{"compound": "cubic rubidium uranium oxide (RbUO3)", "space_group": "Pm-3m", "method": "r2SCAN+U", "remark": "without scattering by spins", "a-axis lattice thermal conductivity κ_lat at room temperature (r2SCAN+U, phonon BTE) [W/(m·K)]": 8.59, "r2SCAN+U phonon thermal conductivity in the b direction at room temperature from the Boltzmann transport equation [W/(m·K)]": 8.59, "κph ∥ c (300 K, BTE, r2SCAN with Hubbard U) [W/(m·K)]": 8.59, "lattice thermal conductivity along the most conductive direction at room temperature (BTE, r2SCAN+U) [W/(m·K)]": 8.59, "orientation-averaged κph at room temperature with all elements monoisotopic (Boltzmann transport, r2SCAN with a Hubbard U correction) [W/(m·K)]": 8.63}
{"compound": "cubic barium iron uranium oxide (Ba2FeUO6)", "space_group": "Fm-3m", "method": "r2SCAN+U", "remark": "without scattering by spins", "a-axis lattice thermal conductivity κ_lat at room temperature (r2SCAN+U, phonon BTE) [W/(m·K)]": 5.16, "r2SCAN+U phonon thermal conductivity in the b direction at room temperature from the Boltzmann transport equation [W/(m·K)]": 5.16, "κph ∥ c (300 K, BTE, r2SCAN with Hubbard U) [W/(m·K)]": 5.16, "lattice thermal conductivity along the most conductive direction at room temperature (BTE, r2SCAN+U) [W/(m·K)]": 5.16, "orientation-averaged κph at room temperature with all elements monoisotopic (Boltzmann transport, r2SCAN with a Hubbard U correction) [W/(m·K)]": 5.17}
{"compound": "Cs4ZnP2", "space_group": "R-3m", "method": "r2SCAN+U", "a-axis lattice thermal conductivity κ_lat at room temperature (r2SCAN+U, phonon BTE) [W/(m·K)]": 0.63, "r2SCAN+U phonon thermal conductivity in the b direction at room temperature from the Boltzmann transport equation [W/(m·K)]": 0.63, "κph ∥ c (300 K, BTE, r2SCAN with Hubbard U) [W/(m·K)]": 0.54, "lattice thermal conductivity along the most conductive direction at room temperature (BTE, r2SCAN+U) [W/(m·K)]": 0.63, "Λ50 (r2SCAN+U phonon BTE, 300 K) [nm]": 14.0, "orientation-averaged κph at room temperature with all elements monoisotopic (Boltzmann transport, r2SCAN with a Hubbard U correction) [W/(m·K)]": 0.60}
{"compound": "tetragonal BaTbCuO5B", "space_group": "P4bm", "method": "r2SCAN+U", "remark": "without scattering by spins", "a-axis lattice thermal conductivity κ_lat at room temperature (r2SCAN+U, phonon BTE) [W/(m·K)]": 4.33, "r2SCAN+U phonon thermal conductivity in the b direction at room temperature from the Boltzmann transport equation [W/(m·K)]": 4.33, "κph ∥ c (300 K, BTE, r2SCAN with Hubbard U) [W/(m·K)]": 1.86, "lattice thermal conductivity along the most conductive direction at room temperature (BTE, r2SCAN+U) [W/(m·K)]": 4.33, "orientation-averaged κph at room temperature with all elements monoisotopic (Boltzmann transport, r2SCAN with a Hubbard U correction) [W/(m·K)]": 3.55}
{"compound": "orthorhombic strontium manganese oxide (Sr4Mn3O10)", "space_group": "Cmce", "method": "r2SCAN+U", "remark": "without scattering by spins", "a-axis lattice thermal conductivity κ_lat at room temperature (r2SCAN+U, phonon BTE) [W/(m·K)]": 2.64, "r2SCAN+U phonon thermal conductivity in the b direction at room temperature from the Boltzmann transport equation [W/(m·K)]": 1.35, "κph ∥ c (300 K, BTE, r2SCAN with Hubbard U) [W/(m·K)]": 2.02, "lattice thermal conductivity along the most conductive direction at room temperature (BTE, r2SCAN+U) [W/(m·K)]": 2.64, "orientation-averaged κph at room temperature with all elements monoisotopic (Boltzmann transport, r2SCAN with a Hubbard U correction) [W/(m·K)]": 2.01}
{"compound": "Cu2ZnO4", "space_group": "I41/amd", "method": "r2SCAN+U", "a-axis lattice thermal conductivity κ_lat at room temperature (r2SCAN+U, phonon BTE) [W/(m·K)]": 32.90, "r2SCAN+U phonon thermal conductivity in the b direction at room temperature from the Boltzmann transport equation [W/(m·K)]": 32.90, "κph ∥ c (300 K, BTE, r2SCAN with Hubbard U) [W/(m·K)]": 7.15, "lattice thermal conductivity along the most conductive direction at room temperature (BTE, r2SCAN+U) [W/(m·K)]": 32.90, "Λ50 (r2SCAN+U phonon BTE, 300 K) [nm]": 50.3, "orientation-averaged κph at room temperature with all elements monoisotopic (Boltzmann transport, r2SCAN with a Hubbard U correction) [W/(m·K)]": 25.35}
{"compound": "monoclinic rubidium gadolinium molybdenum oxide (Rb5GdMo4O16)", "space_group": "P2/m", "method": "r2SCAN+U", "remark": "without scattering by spins", "a-axis lattice thermal conductivity κ_lat at room temperature (r2SCAN+U, phonon BTE) [W/(m·K)]": 0.65, "r2SCAN+U phonon thermal conductivity in the b direction at room temperature from the Boltzmann transport equation [W/(m·K)]": 0.71, "κph ∥ c (300 K, BTE, r2SCAN with Hubbard U) [W/(m·K)]": 0.71, "lattice thermal conductivity along the most conductive direction at room temperature (BTE, r2SCAN+U) [W/(m·K)]": 0.71, "orientation-averaged κph at room temperature with all elements monoisotopic (Boltzmann transport, r2SCAN with a Hubbard U correction) [W/(m·K)]": 0.69}
{"compound": "monoclinic Fe2Cu2Ge4O13", "space_group": "P21/m", "method": "r2SCAN+U", "remark": "without scattering by spins", "a-axis lattice thermal conductivity κ_lat at room temperature (r2SCAN+U, phonon BTE) [W/(m·K)]": 2.89, "r2SCAN+U phonon thermal conductivity in the b direction at room temperature from the Boltzmann transport equation [W/(m·K)]": 2.90, "κph ∥ c (300 K, BTE, r2SCAN with Hubbard U) [W/(m·K)]": 3.89, "lattice thermal conductivity along the most conductive direction at room temperature (BTE, r2SCAN+U) [W/(m·K)]": 3.98, "orientation-averaged κph at room temperature with all elements monoisotopic (Boltzmann transport, r2SCAN with a Hubbard U correction) [W/(m·K)]": 3.27}
{"compound": "FeAlO3", "space_group": "R-3", "method": "r2SCAN+U", "remark": "without scattering by spins", "a-axis lattice thermal conductivity κ_lat at room temperature (r2SCAN+U, phonon BTE) [W/(m·K)]": 16.46, "r2SCAN+U phonon thermal conductivity in the b direction at room temperature from the Boltzmann transport equation [W/(m·K)]": 16.46, "κph ∥ c (300 K, BTE, r2SCAN with Hubbard U) [W/(m·K)]": 16.98, "lattice thermal conductivity along the most conductive direction at room temperature (BTE, r2SCAN+U) [W/(m·K)]": 16.98, "orientation-averaged κph at room temperature with all elements monoisotopic (Boltzmann transport, r2SCAN with a Hubbard U correction) [W/(m·K)]": 16.68}
{"compound": "ErCrTeO6", "space_group": "P-31c", "method": "r2SCAN+U", "remark": "without scattering by spins", "a-axis lattice thermal conductivity κ_lat at room temperature (r2SCAN+U, phonon BTE) [W/(m·K)]": 13.23, "r2SCAN+U phonon thermal conductivity in the b direction at room temperature from the Boltzmann transport equation [W/(m·K)]": 13.23, "κph ∥ c (300 K, BTE, r2SCAN with Hubbard U) [W/(m·K)]": 11.14, "lattice thermal conductivity along the most conductive direction at room temperature (BTE, r2SCAN+U) [W/(m·K)]": 13.23, "orientation-averaged κph at room temperature with all elements monoisotopic (Boltzmann transport, r2SCAN with a Hubbard U correction) [W/(m·K)]": 12.72}
{"compound": "monoclinic copper manganese oxide (CuMnO2)", "space_group": "C2/m", "method": "r2SCAN+U", "remark": "without scattering by spins", "a-axis lattice thermal conductivity κ_lat at room temperature (r2SCAN+U, phonon BTE) [W/(m·K)]": 10.46, "r2SCAN+U phonon thermal conductivity in the b direction at room temperature from the Boltzmann transport equation [W/(m·K)]": 29.48, "κph ∥ c (300 K, BTE, r2SCAN with Hubbard U) [W/(m·K)]": 30.52, "lattice thermal conductivity along the most conductive direction at room temperature (BTE, r2SCAN+U) [W/(m·K)]": 31.20, "orientation-averaged κph at room temperature with all elements monoisotopic (Boltzmann transport, r2SCAN with a Hubbard U correction) [W/(m·K)]": 23.89}
{"compound": "monoclinic chromium niobium oxide (CrNbO4)", "space_group": "C2/m", "method": "r2SCAN+U", "remark": "without scattering by spins", "a-axis lattice thermal conductivity κ_lat at room temperature (r2SCAN+U, phonon BTE) [W/(m·K)]": 17.95, "r2SCAN+U phonon thermal conductivity in the b direction at room temperature from the Boltzmann transport equation [W/(m·K)]": 28.58, "κph ∥ c (300 K, BTE, r2SCAN with Hubbard U) [W/(m·K)]": 18.62, "lattice thermal conductivity along the most conductive direction at room temperature (BTE, r2SCAN+U) [W/(m·K)]": 28.58, "orientation-averaged κph at room temperature with all elements monoisotopic (Boltzmann transport, r2SCAN with a Hubbard U correction) [W/(m·K)]": 21.62}
{"compound": "Ni4V2O9", "space_group": "P-3c1", "method": "r2SCAN+U", "remark": "without scattering by spins", "a-axis lattice thermal conductivity κ_lat at room temperature (r2SCAN+U, phonon BTE) [W/(m·K)]": 6.35, "r2SCAN+U phonon thermal conductivity in the b direction at room temperature from the Boltzmann transport equation [W/(m·K)]": 6.35, "κph ∥ c (300 K, BTE, r2SCAN with Hubbard U) [W/(m·K)]": 5.95, "lattice thermal conductivity along the most conductive direction at room temperature (BTE, r2SCAN+U) [W/(m·K)]": 6.35, "orientation-averaged κph at room temperature with all elements monoisotopic (Boltzmann transport, r2SCAN with a Hubbard U correction) [W/(m·K)]": 6.33}
{"compound": "spinel In2MgO4", "space_group": "Fd-3m", "method": "r2SCAN+U", "a-axis lattice thermal conductivity κ_lat at room temperature (r2SCAN+U, phonon BTE) [W/(m·K)]": 24.78, "r2SCAN+U phonon thermal conductivity in the b direction at room temperature from the Boltzmann transport equation [W/(m·K)]": 24.78, "κph ∥ c (300 K, BTE, r2SCAN with Hubbard U) [W/(m·K)]": 24.78, "lattice thermal conductivity along the most conductive direction at room temperature (BTE, r2SCAN+U) [W/(m·K)]": 24.78, "Λ50 (r2SCAN+U phonon BTE, 300 K) [nm]": 257.5, "orientation-averaged κph at room temperature with all elements monoisotopic (Boltzmann transport, r2SCAN with a Hubbard U correction) [W/(m·K)]": 24.87}
{"compound": "monoclinic CaV2P2O8F2", "space_group": "C2", "method": "r2SCAN+U", "remark": "without scattering by spins", "a-axis lattice thermal conductivity κ_lat at room temperature (r2SCAN+U, phonon BTE) [W/(m·K)]": 1.55, "r2SCAN+U phonon thermal conductivity in the b direction at room temperature from the Boltzmann transport equation [W/(m·K)]": 1.58, "κph ∥ c (300 K, BTE, r2SCAN with Hubbard U) [W/(m·K)]": 1.52, "lattice thermal conductivity along the most conductive direction at room temperature (BTE, r2SCAN+U) [W/(m·K)]": 1.73, "orientation-averaged κph at room temperature with all elements monoisotopic (Boltzmann transport, r2SCAN with a Hubbard U correction) [W/(m·K)]": 1.59}
{"compound": "monoclinic copper titanium oxide (CuTi2O5)", "space_group": "C2/c", "method": "r2SCAN+U", "remark": "without scattering by spins", "a-axis lattice thermal conductivity κ_lat at room temperature (r2SCAN+U, phonon BTE) [W/(m·K)]": 5.07, "r2SCAN+U phonon thermal conductivity in the b direction at room temperature from the Boltzmann transport equation [W/(m·K)]": 4.85, "κph ∥ c (300 K, BTE, r2SCAN with Hubbard U) [W/(m·K)]": 6.71, "lattice thermal conductivity along the most conductive direction at room temperature (BTE, r2SCAN+U) [W/(m·K)]": 6.72, "orientation-averaged κph at room temperature with all elements monoisotopic (Boltzmann transport, r2SCAN with a Hubbard U correction) [W/(m·K)]": 5.46}
{"compound": "tetragonal zinc manganese oxide (ZnMn2O4)", "space_group": "I41/amd", "method": "r2SCAN+U", "remark": "without scattering by spins", "a-axis lattice thermal conductivity κ_lat at room temperature (r2SCAN+U, phonon BTE) [W/(m·K)]": 22.42, "r2SCAN+U phonon thermal conductivity in the b direction at room temperature from the Boltzmann transport equation [W/(m·K)]": 22.42, "κph ∥ c (300 K, BTE, r2SCAN with Hubbard U) [W/(m·K)]": 13.69, "lattice thermal conductivity along the most conductive direction at room temperature (BTE, r2SCAN+U) [W/(m·K)]": 22.42, "orientation-averaged κph at room temperature with all elements monoisotopic (Boltzmann transport, r2SCAN with a Hubbard U correction) [W/(m·K)]": 19.74}
{"compound": "spinel WNa2O4", "method": "r2SCAN+U", "a-axis lattice thermal conductivity κ_lat at room temperature (r2SCAN+U, phonon BTE) [W/(m·K)]": 2.41, "r2SCAN+U phonon thermal conductivity in the b direction at room temperature from the Boltzmann transport equation [W/(m·K)]": 2.41, "κph ∥ c (300 K, BTE, r2SCAN with Hubbard U) [W/(m·K)]": 2.41, "lattice thermal conductivity along the most conductive direction at room temperature (BTE, r2SCAN+U) [W/(m·K)]": 2.41, "Λ50 (r2SCAN+U phonon BTE, 300 K) [nm]": 10.7, "orientation-averaged κph at room temperature with all elements monoisotopic (Boltzmann transport, r2SCAN with a Hubbard U correction) [W/(m·K)]": 2.43}
{"compound": "MnSn2O6", "space_group": "P42/mnm", "method": "r2SCAN+U", "remark": "without scattering by spins", "a-axis lattice thermal conductivity κ_lat at room temperature (r2SCAN+U, phonon BTE) [W/(m·K)]": 27.62, "r2SCAN+U phonon thermal conductivity in the b direction at room temperature from the Boltzmann transport equation [W/(m·K)]": 27.62, "κph ∥ c (300 K, BTE, r2SCAN with Hubbard U) [W/(m·K)]": 32.96, "lattice thermal conductivity along the most conductive direction at room temperature (BTE, r2SCAN+U) [W/(m·K)]": 32.96, "orientation-averaged κph at room temperature with all elements monoisotopic (Boltzmann transport, r2SCAN with a Hubbard U correction) [W/(m·K)]": 30.70}
{"compound": "orthorhombic barium copper oxide (BaCuO2)", "space_group": "Cmcm", "method": "r2SCAN+U", "remark": "without scattering by spins", "a-axis lattice thermal conductivity κ_lat at room temperature (r2SCAN+U, phonon BTE) [W/(m·K)]": 4.11, "r2SCAN+U phonon thermal conductivity in the b direction at room temperature from the Boltzmann transport equation [W/(m·K)]": 4.79, "κph ∥ c (300 K, BTE, r2SCAN with Hubbard U) [W/(m·K)]": 7.91, "lattice thermal conductivity along the most conductive direction at room temperature (BTE, r2SCAN+U) [W/(m·K)]": 7.91, "orientation-averaged κph at room temperature with all elements monoisotopic (Boltzmann transport, r2SCAN with a Hubbard U correction) [W/(m·K)]": 5.63}
{"compound": "CaMg30FeO32", "space_group": "P4/mmm", "method": "r2SCAN+U", "remark": "without scattering by spins", "a-axis lattice thermal conductivity κ_lat at room temperature (r2SCAN+U, phonon BTE) [W/(m·K)]": 25.84, "r2SCAN+U phonon thermal conductivity in the b direction at room temperature from the Boltzmann transport equation [W/(m·K)]": 25.84, "κph ∥ c (300 K, BTE, r2SCAN with Hubbard U) [W/(m·K)]": 27.56, "lattice thermal conductivity along the most conductive direction at room temperature (BTE, r2SCAN+U) [W/(m·K)]": 27.56, "orientation-averaged κph at room temperature with all elements monoisotopic (Boltzmann transport, r2SCAN with a Hubbard U correction) [W/(m·K)]": 27.21}
{"compound": "Pb2Mn2CrO9", "space_group": "P-1", "method": "r2SCAN+U", "remark": "without scattering by spins", "a-axis lattice thermal conductivity κ_lat at room temperature (r2SCAN+U, phonon BTE) [W/(m·K)]": 2.61, "r2SCAN+U phonon thermal conductivity in the b direction at room temperature from the Boltzmann transport equation [W/(m·K)]": 1.50, "κph ∥ c (300 K, BTE, r2SCAN with Hubbard U) [W/(m·K)]": 0.45, "lattice thermal conductivity along the most conductive direction at room temperature (BTE, r2SCAN+U) [W/(m·K)]": 2.62, "orientation-averaged κph at room temperature with all elements monoisotopic (Boltzmann transport, r2SCAN with a Hubbard U correction) [W/(m·K)]": 1.48}
{"compound": "schafarzikite-type NiSb2O4", "method": "r2SCAN+U", "remark": "without scattering by spins", "a-axis lattice thermal conductivity κ_lat at room temperature (r2SCAN+U, phonon BTE) [W/(m·K)]": 2.87, "r2SCAN+U phonon thermal conductivity in the b direction at room temperature from the Boltzmann transport equation [W/(m·K)]": 2.87, "κph ∥ c (300 K, BTE, r2SCAN with Hubbard U) [W/(m·K)]": 4.12, "lattice thermal conductivity along the most conductive direction at room temperature (BTE, r2SCAN+U) [W/(m·K)]": 4.12, "orientation-averaged κph at room temperature with all elements monoisotopic (Boltzmann transport, r2SCAN with a Hubbard U correction) [W/(m·K)]": 3.32}
{"compound": "orthorhombic CrYO3", "method": "r2SCAN+U", "remark": "without scattering by spins", "a-axis lattice thermal conductivity κ_lat at room temperature (r2SCAN+U, phonon BTE) [W/(m·K)]": 9.56, "r2SCAN+U phonon thermal conductivity in the b direction at room temperature from the Boltzmann transport equation [W/(m·K)]": 9.49, "κph ∥ c (300 K, BTE, r2SCAN with Hubbard U) [W/(m·K)]": 9.69, "lattice thermal conductivity along the most conductive direction at room temperature (BTE, r2SCAN+U) [W/(m·K)]": 9.69, "orientation-averaged κph at room temperature with all elements monoisotopic (Boltzmann transport, r2SCAN with a Hubbard U correction) [W/(m·K)]": 9.61}